{"formula": "Ge1 S2 Sb2 Te2", "sg": "R3m, #160", "xc": "optB88-vdW", "second-order elastic constant C13 [GPa]": 25.68, "second-order elastic constant C33 [GPa]": 51.86, "second-order elastic constant C44 [GPa]": 25.57, "Poisson's ratio (Voigt–Reuss–Hill average)": 0.292}
{"formula": "Al2PAs", "sg": "R3m", "xc": "PBEsol", "second-order elastic constant C13 [GPa]": 42.46, "second-order elastic constant C33 [GPa]": 152.8, "second-order elastic constant C44 [GPa]": 37.23}
{"formula": "C2 Ti1 V1", "sg": "P4/mmm, #123", "xc": "PBEsol", "second-order elastic constant C13 [GPa]": 127.4, "second-order elastic constant C33 [GPa]": 638.4, "second-order elastic constant C44 [GPa]": 193.0, "Poisson's ratio (Voigt–Reuss–Hill average)": 0.209, "polycrystalline P-wave velocity [km s⁻¹]": 10.28, "transverse elastic wave velocity in the polycrystal [km s⁻¹]": 6.232}
{"formula": "ordered AlP0.75As0.25", "sg": "R3m, #160", "xc": "PBE", "second-order elastic constant C13 [GPa]": 39.56, "second-order elastic constant C33 [GPa]": 156.5, "second-order elastic constant C44 [GPa]": 39.85, "Poisson's ratio (Voigt–Reuss–Hill average)": 0.259, "Vickers hardness (empirical model) [GPa]": 6.824, "polycrystalline P-wave velocity [km s⁻¹]": 7.221}